First-principles data

r2SCAN gives Br trapped at a vacancy in Cu (space group Fm-3m) (Br next to 12 Cu) a shortest Br-Cu distance of 2.65 Å and a distance of Br from the nearest ideal Cu site (a vacated one) of 0.00 Å.